Calculated properties

compound, symmetry, case, theory, isotropic surface stress f (tensile positive) [N/m]
NiAs-type TiSe, -, "(10-11)-oriented surface, top layer half a plane of Ti, then Se", DFT (r2SCAN), 0.6
Tl2PbGeS4, P21/c, "(010) surface, ending in Tl over S, 2 S (out of GeS2), Ge (out of GeS2), TlPb, S, S, TlPb, Tl, S, GeS2 and GeS2", r²SCAN+rVV10, 0.2
Ge3 Ni1 Tb1, Cmmm, "(010)-oriented surface, top layer 2 Ge, then Ni", DFT (r2SCAN), 2.0
Ag1 S3 Ta1, Cmcm, "(021)-oriented surface, top layer half a plane of Ag, then S", DFT (r2SCAN), 0.9
O7 V2 Y2, P-1, "(010)-oriented surface, top layer O, then YO", r²SCAN+U, 0.9
Chevrel-phase YMo6S8, R-3, "(01-12)-oriented surface, top layer S, then half a plane of S and Mo", DFT (r2SCAN), 1.0
Al3 Ir1 La3 Si2, P-62m, "(10-10)-oriented surface, top layer La, then Si", DFT (r2SCAN), 0.5
Fe1 Ta1 Te3, P21/m, "(20-1)-oriented surface, top layer Te, then Ta, Te and Fe", r²SCAN+rVV10, 0.3
Ce1 Er1 S3, P21/m, "(100)-oriented surface, top layer S, then Er (out of ErS), S (out of ErS) and CeS", DFT (r2SCAN), 0.4
Ni1 Si1 Y1, Pnma, "(001)-oriented surface, top layer Y, then NiSi", DFT (r2SCAN), 3.2
K1 P2 Rh2, I4/mmm, "(001)-oriented surface, top layer half a plane of K, then P", DFT (r2SCAN), 0.1
O6 Th1 Ti2, C2/c, "(110)-oriented surface, top layer O, then O and ThTiO", DFT (r2SCAN), 1.2
Ag2 Ba1 Sn2, I4/mmm, "(101)-oriented surface, top layer half a plane of Ba, then Ag", DFT (r2SCAN), 0.6
Ba1 Ge2 Mg2, I4/mmm, "(101)-oriented surface, top layer half a plane of Ba, then Mg", DFT (r2SCAN), 0.5
Ag2CdSnTe4, I-42m, "(001) surface, ending in half a plane of Ag over 2 Te", r²SCAN+rVV10, 0.3
As3 In4 Te1, I-42m, "(102)-oriented surface, top layer In, then In2As3Te", r²SCAN+rVV10, 1.0